{"formula": "HfNb₅C₄", "sg": "C2/m", "xc": "r2SCAN meta-GGA", "states at the Fermi level per eV per atom of its element (Hf 5d)": 0.20, "states at the Fermi level per eV per atom of its element (Nb 4d)": 0.60, "states at the Fermi level per eV per atom of its element (C 2p)": 0.082}
{"formula": "TaBe₁₂", "sg": "I4/mmm", "xc": "r2SCAN meta-GGA", "states at the Fermi level per eV per atom of its element (Ta 5d)": 0.91}
{"formula": "Ta₇Mo", "sg": "Cmmm", "xc": "r2SCAN meta-GGA", "states at the Fermi level per eV per atom of its element (Ta 5d)": 0.96, "states at the Fermi level per eV per atom of its element (Mo 4d)": 0.76}
{"formula": "Zr₄GeC₂Bi", "sg": "P6̄m2", "xc": "r2SCAN meta-GGA", "states at the Fermi level per eV per atom of its element (Zr 4d)": 0.60, "states at the Fermi level per eV per atom of its element (Ge 4s)": 0.024, "states at the Fermi level per eV per atom of its element (Ge 4p)": 0.40, "states at the Fermi level per eV per atom of its element (C 2p)": 0.071, "states at the Fermi level per eV per atom of its element (Bi 6s)": 0.039, "states at the Fermi level per eV per atom of its element (Bi 6p)": 0.42}
{"formula": "Y₂MnPt₄Ga₃", "sg": "P4̄m2", "xc": "r2SCAN meta-GGA", "states at the Fermi level per eV per atom of its element (Y 4d)": 0.78, "states at the Fermi level per eV per atom of its element (Mn 3d)": 0.57, "states at the Fermi level per eV per atom of its element (Pt 5d)": 0.19, "states at the Fermi level per eV per atom of its element (Ga 4s)": 0.046, "states at the Fermi level per eV per atom of its element (Ga 4p)": 0.39}
{"formula": "Sr₄NiRh₂C₅", "sg": "C2/m", "xc": "r2SCAN meta-GGA", "states at the Fermi level per eV per atom of its element (Sr 4d)": 0.24, "states at the Fermi level per eV per atom of its element (Ni 3d)": 0.75, "states at the Fermi level per eV per atom of its element (Rh 4d)": 0.57, "states at the Fermi level per eV per atom of its element (C 2p)": 0.26}
{"formula": "La₂Ir₄GaGe₃", "sg": "P4̄m2", "xc": "r2SCAN meta-GGA", "states at the Fermi level per eV per atom of its element (Ge 4p)": 0.41}
{"formula": "Sc₂AuZn", "sg": "Pmmn", "xc": "r2SCAN meta-GGA", "states at the Fermi level per eV per atom of its element (Sc 3d)": 0.39, "states at the Fermi level per eV per atom of its element (Au 5d)": 0.041, "states at the Fermi level per eV per atom of its element (Zn 3d)": 0.006}
{"formula": "filled skutterudite LaOs₄As₁₂", "xc": "r2SCAN meta-GGA", "states at the Fermi level per eV per atom of its element (La 5d)": 0.17, "states at the Fermi level per eV per atom of its element (La 4f)": 0.17, "states at the Fermi level per eV per atom of its element (Os 5d)": 0.94, "states at the Fermi level per eV per atom of its element (As 4s)": 0.011, "states at the Fermi level per eV per atom of its element (As 4p)": 0.37}
{"formula": "Mg2Co5GeB2", "sg": "P4/mbm", "xc": "r2SCAN meta-GGA", "states at the Fermi level per eV per atom of its element (Co 3d)": 0.38, "states at the Fermi level per eV per atom of its element (Ge 4s)": 0.004, "states at the Fermi level per eV per atom of its element (Ge 4p)": 0.093, "states at the Fermi level per eV per atom of its element (B 2p)": 0.082}
{"formula": "Y₈As₃TeSe₄", "sg": "R3̄m", "xc": "r2SCAN+rVV10", "states at the Fermi level per eV per atom of its element (Y 4d)": 0.50, "states at the Fermi level per eV per atom of its element (As 4s)": 0.003, "states at the Fermi level per eV per atom of its element (As 4p)": 0.054, "states at the Fermi level per eV per atom of its element (Te 5s)": 0.001, "states at the Fermi level per eV per atom of its element (Te 5p)": 0.075, "states at the Fermi level per eV per atom of its element (Se 4p)": 0.056}
{"formula": "Y₂ZnGa₃", "sg": "Fmmm", "xc": "r2SCAN meta-GGA", "states at the Fermi level per eV per atom of its element (Y 4d)": 0.93, "states at the Fermi level per eV per atom of its element (Zn 3d)": 0.017, "states at the Fermi level per eV per atom of its element (Ga 4s)": 0.011, "states at the Fermi level per eV per atom of its element (Ga 4p)": 0.26}